Simulation summary

* WC-type ZrTe: DFT-LDA bulk modulus 110 GPa